Computed values

We ran DFT (r2SCAN) on Ge2 K1 Ru2 (space group I4/mmm) and found that its bulk modulus B0 is 29 GPa.